Calculated properties

Compound  Functional  Remark  Activation energy from the adsorbed reactant [eV]
F-transfer step from adsorbed AlF2 to the Mo(110) surface, AlF2* → AlF* + F*  r²SCAN+rVV10//rev-vdW-DF2  the same calculation in rev-vdW-DF2 missed its lab check  0.53